Simulation summary

N in place of one Al atom 2.3 Å below the Al-terminated θ-CuAl2(001) surface, N relaxes off the site by rev-vdW-DF2 (remark: this method missed its lab check on pure metals; metastable, as a structure with a displaced host atom lies lower; reference state: metastable, as a structure with a displaced host atom lies lower) -> impurity segregation energy, E(this site) − E(same site type 4.7 Å deep) 0.01 eV
clean (111) surface of copper, C atom (bonded to 2 H and 2 C) of intact adsorbed Si(nPr)(OMe)3, adsorbate coverage of 0.67 per nm² by RPBE ΔSCF on r²SCAN+rVV10 geometries (remark: not checked against measurements) -> core-level C 1s binding-energy shift (relative to C bonded to 2 H and 2 C in gaseous Si(nPr)(OMe)3, after adding the adsorbate-free surface's work function) -0.91 eV